formula, symmetry, functional, remark, energy of formation [eV/atom]
AlIn3Ga4Sb8, Cm, revPBE, doubtful: it includes the strain energy of another functional's geometry, -0.13
HfZrSi2S2, Imma, PW91, doubtful: it includes the strain energy of another functional's geometry, -1.17
Zr3Cu3PdSi2, P-62m, SevenNet-l3i5 (machine-learned potential), -, -0.62
GeBiSbTe4, R3m, r²SCAN+rVV10, doubtful: it includes the strain energy of another functional's geometry, -0.15